First-principles data

According to GGA-PBEsol, the layered Ruddlesden-Popper perovskite Sr3Ti2O7 ((001) film clamped to the lattice of SrMoO3, space group Cmc21, the ideal Ruddlesden-Popper cell's axes a ≤ b) (remark: not checked against measurements; functionals give different space groups) has a lattice parameter along the a axis of 3.951 Å, a cell length b of 3.951 Å, a lattice parameter c of 19.991 Å, a unit-cell volume per formula unit (V/Z) of 156.04 Å3 and an average bond angle at anions shared by neighboring octahedra of 174.8 degrees.